The etch step (*Si)2(*SiH)SiH + HCl(g) → (*Si)2SiHCl + *SiH2 (HCl breaking the Si-Si dimer bond) on Si(100)-(2×1):H with one H on each dimer atom (1.18 nm² cell) was studied in r²SCAN+rVV10 (remark: not checked against measurements), where its binding energy of the reactant on the surface before reaction (negative if bound) equals -0.13 eV and its reaction energy from the separated reactants to the product equals -0.94 eV.